Simulation summary

| Formula | System | Theory | dTS(Ni-C), breaking bond [Å] | Length of the forming C-H bond in the transition state [Å] | ν_imag of the transition state (magnitude, slab frozen) [cm-1] | Bader charge on the adsorbate in the transition state (net) [e] | ZPE correction to Ea,fwd [eV] |
|---|---|---|---|---|---|---|---|
| reaction Ni(tmeda)(C2H5)Cl* + H* → Ni(tmeda)Cl* + C2H6* on Al-terminated Ni2Al3(10-11) | tmeda: tetramethylethylenediamine | rev-vdW-DF2 | 2.95 | 1.60 | 1225 | -2.82 | -0.05 |